First-principles data

compound, space group, case, method, remark, result, measured
ZnAl2SeTe3, P1, -2.25% uniaxial strain along [001], DFT (LDA), -, calculated E_g (direct) 1.458 eV, -
CCaGe, "P4/nmm, no. 129", -, DFT-r2SCAN, -, ρ(300 K) 38.0 μΩ·cm, -
SnBi2Te4, R-3m, -, DFT (LDA), -, formation enthalpy -0.22 eV/atom, "formation enthalpy = -170.5 kJ/mol, or -0.2524 eV/atom (298 K, EMF)"
ZnRh2In, Fm-3m, -, DFT-HSE06, -, average volume per atom 14.9 A^3/atom, -
BePRb, "P6̄m2, no. 187", -, mTASK, -, calculated band-gap energy 2.45 eV, -
CoRuSc₂, "P4/mmm, no. 123", -, DFT-r2SCAN, -, average volume per atom 15.7 A^3/atom, -
RhCu4, C2/m, -, PET-OMat-S (machine-learned potential), -, average volume per atom 12.4 A^3/atom, -
FePt2Ni, P4/mmm, -, DFT-r2SCAN, -, lowest optical-branch frequency at the BZ center (negative for an imaginary mode) 103.2 cm-1, -
Hf₃N₆Nb₂Zr, "P6̄m2, no. 187", -, rVV10, -, calculated band-gap energy 0.00 eV, -
Cu₂LaSe₄Y, "P3̄m1, no. 164", -, DFT-HSE06, -, calculated band-gap energy 2.63 eV, -
AlCuGaNi, "F4̄3m, no. 216", -, DFT-HSE06, -, density of states within about 0.2 eV of the Fermi energy 0.175 states/eV per atom; Fermi-surface average of v_F 13.70 10⁵ m/s, -
Pt₃Se₄Te₂, "P3m1, no. 156", uniaxial strain ∥ [112̄0]: +1.6%, HSEsol, -, density of states within about 0.2 eV of the Fermi energy 0.235 states/eV per atom, -
CuMo₄Pt₃, "Cmm2, no. 35", -, DFT-PBEsol, -, ρ(300 K) 29.5 μΩ·cm, -
CuIn, "P6₃/mmc, no. 194", uniaxial strain ∥ [11̄00]: +1.5%, MACE-MPA-0 (machine-learned potential), -, lowest optical-branch frequency at the BZ center (negative for an imaginary mode) 91.26 cm-1, -
TlPO4, I-4, -, DFT-PBEsol, doubtful, harmonic mean of the directional hole effective masses 2.941 m0, -
Au₂CsO₄Rb, "Amm2, no. 38", at a pressure of 1 GPa, DFT-HSE06, -, average volume per atom 22.6 A^3/atom, -